Computed values

r2SCAN meta-GGA gives the (110) Ni2LaSiGe surface (space group I4mm, no. 107) (thickness t = 8.2 Å) a near-Fermi-level density of states (DOS, window half-width ≈ 0.2 eV) of 0.641 states/eV per atom.
revPBE predicts that the (100) orthorhombic nickel germanide surface (space group Pnma, no. 62) (thickness t = 13.3 Å) has a near-Fermi-level density of states (DOS, window half-width ≈ 0.2 eV) of 0.458 states/eV per atom.
r2SCAN meta-GGA gives the (11-20) Ni2Pd surface (space group P-3m1, no. 164) (thickness t = 6.6 Å) a near-Fermi-level density of states (DOS, window half-width ≈ 0.2 eV) of 0.979 states/eV per atom, a spin polarization near the Fermi level of -66.14 % and a maximum site-projected spin moment of 0.985 Bohr magnetons.
DFT-LDA gives the (100) Ti2SiGe surface (space group C2/m, no. 12) (thickness t = 4.3 Å) a near-Fermi-level density of states (DOS, window half-width ≈ 0.2 eV) of 0.523 states/eV per atom.
DFT-LDA predicts that the (0001) hexagonal SnTi3 surface (thickness t = 9.4 Å) has a near-Fermi-level density of states (DOS, window half-width ≈ 0.2 eV) of 1.470 states/eV per atom.
DFT (PBE) predicts that the (001) surface of β-FeB (space group Pnma) (8.0 Å film) has a near-Fermi-level density of states (DOS, window half-width ≈ 0.2 eV) of 0.624 states/eV per atom, a spin polarization near the Fermi level of -32.87 % and a maximum site-projected spin moment of 2.052 Bohr magnetons.
DFT-LDA predicts that the (010) NiPtGe2 surface (space group P2_1/m, no. 11) (thickness t = 7.3 Å) has a near-Fermi-level density of states (DOS, window half-width ≈ 0.2 eV) of 0.518 states/eV per atom.
DFT (PBE) predicts that the (010) Ti5CN4 surface (space group Immm, no. 71) (thickness t = 4.3 Å) has a near-Fermi-level density of states (DOS, window half-width ≈ 0.2 eV) of 0.490 states/eV per atom.
DFT (PBEsol) predicts that the (110) SnTi2N3Br surface (space group P4/mmm, no. 123) (thickness t = 10.8 Å) has a near-Fermi-level density of states (DOS, window half-width ≈ 0.2 eV) of 0.407 states/eV per atom.
r2SCAN meta-GGA predicts that the (100) WGeSi surface (space group C2/m, no. 12) (thickness t = 12.0 Å) has a near-Fermi-level density of states (DOS, window half-width ≈ 0.2 eV) of 0.487 states/eV per atom.
DFT (PBE) predicts that the (110) SnAgLi2 surface (space group F-43m, no. 216) (thickness t = 9.3 Å) has a near-Fermi-level density of states (DOS, window half-width ≈ 0.2 eV) of 0.401 states/eV per atom.
DFT (PBE) predicts that TiHfSi2 (space group P2_1/m, no. 11) has a near-Fermi-level density of states (DOS, window half-width ≈ 0.2 eV) of 0.273 states/eV per atom.
PBEsol+D3(BJ) gives the (110) surface of β-brass (CuZn) (space group Pm-3m) (14.7 Å film) a near-Fermi-level density of states (DOS, window half-width ≈ 0.2 eV) of 0.302 states/eV per atom.
DFT (PBE) gives the (11-20) surface of AgAl (space group P-6m2) (8.9 Å film) (remark: doubtful) a near-Fermi-level density of states (DOS, window half-width ≈ 0.2 eV) of 0.436 states/eV per atom.
DFT (PBE) gives the (100) Al2CuAg surface (space group Imm2, no. 44) (thickness t = 4.4 Å) a near-Fermi-level density of states (DOS, window half-width ≈ 0.2 eV) of 0.508 states/eV per atom.
DFT (PBEsol) gives the (0001) hcp cadmium surface (space group P6_3/mmc, no. 194) (thickness t = 7.9 Å) (remark: doubtful: the k-mesh, or the interpolation on it, may be too coarse) a near-Fermi-level density of states (DOS, window half-width ≈ 0.2 eV) of 0.355 states/eV per atom.
DFT (PBE) predicts that the (010) HfTi2CN2 surface (space group Imm2, no. 44) (thickness t = 8.7 Å) has a near-Fermi-level density of states (DOS, window half-width ≈ 0.2 eV) of 0.279 states/eV per atom.
r²SCAN+SOC predicts that the (001) facet of sodium thallide (NaTl) (space group Fd-3m, no. 227) (thickness t = 13.4 Å) (remark: doubtful) has a near-Fermi-level density of states (DOS, window half-width ≈ 0.2 eV) of 0.422 states/eV per atom.
DFT (PBE) predicts that the (010) Mo3W surface (space group Immm, no. 71) (thickness t = 4.4 Å) has a near-Fermi-level density of states (DOS, window half-width ≈ 0.2 eV) of 1.034 states/eV per atom.
DFT-LDA gives FeCo (space group P-6m2, no. 187) (remark: doubtful) a near-Fermi-level density of states (DOS, window half-width ≈ 0.2 eV) of 1.860 states/eV per atom and a Fermi velocity averaged over the Fermi surface of 2.438 10⁵ m/s.
DFT (PBE) gives the (010) Al4TaTi surface (space group Amm2, no. 38) (thickness t = 3.9 Å) a near-Fermi-level density of states (DOS, window half-width ≈ 0.2 eV) of 0.694 states/eV per atom.
DFT (PBEsol) predicts that the (010) TaTiSiGe surface (space group Cm, no. 8) (thickness t = 5.3 Å) has a near-Fermi-level density of states (DOS, window half-width ≈ 0.2 eV) of 0.821 states/eV per atom.
PW91 predicts that the (001) Al5GaTi6 surface (space group C2/m, no. 12) (thickness t = 11.8 Å) has a near-Fermi-level density of states (DOS, window half-width ≈ 0.2 eV) of 0.880 states/eV per atom.
DFT (PBEsol) gives Mo2W (space group Cmmm, no. 65) a near-Fermi-level density of states (DOS, window half-width ≈ 0.2 eV) of 0.564 states/eV per atom.
DFT (PBEsol) gives Heusler compound Ru2CrSi (remark: not the ground state) a near-Fermi-level density of states (DOS, window half-width ≈ 0.2 eV) of 0.433 states/eV per atom, a Fermi velocity averaged over the Fermi surface of 1.339 10⁵ m/s, a spin polarization near the Fermi level of 96.94 % and a maximum site-projected spin moment of 2.019 Bohr magnetons.
DFT-LDA predicts that the (0001) surface of hcp Co (space group P63/mmc) (14.1 Å film) has a near-Fermi-level density of states (DOS, window half-width ≈ 0.2 eV) of 0.949 states/eV per atom, a spin polarization near the Fermi level of -62.72 % and a maximum site-projected spin moment of 1.655 Bohr magnetons.
DFT-LDA predicts that HfSeTe (space group P3m1) has a near-Fermi-level density of states (DOS, window half-width ≈ 0.2 eV) of 0.237 states/eV per atom and a Fermi velocity averaged over the Fermi surface of 4.262 10⁵ m/s.
DFT (PBE) gives the (10-10) surface of W2Ni3Si (space group P63/mmc) (8.2 Å film) a near-Fermi-level density of states (DOS, window half-width ≈ 0.2 eV) of 1.150 states/eV per atom.
DFT (PBE) predicts that the (11-20) surface of CoNiAs2 (space group P-3m1) (7.2 Å film) has a near-Fermi-level density of states (DOS, window half-width ≈ 0.2 eV) of 0.612 states/eV per atom.
DFT (PBEsol) gives the (110) surface of Co2PtPd (space group Pmmm) (4.4 Å film) a near-Fermi-level density of states (DOS, window half-width ≈ 0.2 eV) of 1.384 states/eV per atom, a spin polarization near the Fermi level of -72.46 % and a maximum site-projected spin moment of 2.017 Bohr magnetons.
r²SCAN+rVV10 gives the (11-20) Al2Cu3Ni3 surface (space group R-3m, no. 166) (thickness t = 8.1 Å) a near-Fermi-level density of states (DOS, window half-width ≈ 0.2 eV) of 0.570 states/eV per atom.
DFT (PBEsol) predicts that the (10-11) facet of GST124 (GeSb2Te4) (space group R-3m, no. 166) (thickness t = 7.3 Å) has a near-Fermi-level density of states (DOS, window half-width ≈ 0.2 eV) of 0.512 states/eV per atom.